Computed values

bare (111)-oriented aluminum surface, surface Al atom (bonded to 7 Al, and to C of the adsorbate; 0.3 Å above the adsorbate-free surface's top heavy atom) beside the adsorbed product of the step CoCp2 → Co(C5H5)* + C5H5*, coverage 0.91 per nm²; r²SCAN ΔSCF on r²SCAN+rVV10 geometries (remark: its lab check passed, but had no case like this; the product may have lower forms); Al 2p3/2 binding energy (referenced to the Fermi level, calibrated to one measured line) 72.99 eV; Al 2p3/2 binding energy shift relative to the substrate peak 0.34 eV; Al 2p3/2 BE shift from the substrate line (initial-state part only) 0.37 eV; final-state component of the Al 2p3/2 CLS (referenced to the substrate line) -0.03 eV
non-crystalline Al2O3 carrying 7.2 OH per nm² of surface, surface Al atom (bonded to 4 O, and to O of the adsorbate; 1.8 Å below the adsorbate-free surface's top heavy atom) beside intact adsorbed BuPO3H2, coverage 0.45 per nm²; PBEsol ΔSCF on r²SCAN+rVV10 geometries (remark: its lab check passed, but had no case like this; one small patch, and a learned potential made the glass; the surface is metastable, as it has a lower form; its calibration, in a metal, may not carry over); Al 2p3/2 binding energy (referenced to the vacuum level of the adsorbate-free surface, calibrated to one measured line) 79.56 eV